Mo2SSe3, sheet by LDA => lowest optical phonon at the zone centre (negative if imaginary) 117.1 cm⁻¹
SrZrO3 (space group R3m), using the SrTiO3 cell parameters by PET-MAD-S 1.6+D3(BJ) (machine-learned potential) => lowest optical phonon at the zone centre (negative if imaginary) -112.6 cm⁻¹
Mo3ReSe8 (space group Pmm2) by GFN1-xTB (tight binding) (remark: doubtful: it relaxed to a cell whose proportions differ from the given one's by over 8%) => lowest optical phonon at the zone centre (negative if imaginary) 12.01 cm⁻¹
MoSSe (space group P-3m1), -4.5% biaxial strain in the (0001) plane, other dimensions held by PBE+D3(BJ) => lowest optical phonon at the zone centre (negative if imaginary) 40.49 cm⁻¹
MoRu (space group P4/mmm) by r²SCAN => lowest optical phonon at the zone centre (negative if imaginary) 156.7 cm⁻¹
ScGaGeSiO7 (space group P1) by GGA-PBEsol => lowest optical phonon at the zone centre (negative if imaginary) 124.4 cm⁻¹, mean electronic relative permittivity 3.738, long-wavelength refractive index (mean over directions) 1.933
HfVO4 (space group Pmc2_1) by SevenNet-0 (machine-learned potential) => lowest optical phonon at the zone centre (negative if imaginary) 24.10 cm⁻¹
ZrHfMo2Si4 (space group Pmm2) by PET-OMat-S (machine-learned potential) => lowest optical phonon at the zone centre (negative if imaginary) 49.64 cm⁻¹